With MACE-MPA-0 (machine-learned potential), we obtain for LaScAl2O6 (P4/nbm) (remark: without LO-TO splitting) a maximum zone-center phonon frequency (no LO-TO splitting) of 873 1/cm.
With DFT-r2SCAN, we obtain for BaAl2ZrO6 (Imm2) (remark: doubtful: it includes the strain energy of another functional's geometry) a ΔE_f of -3.2 eV atom⁻¹.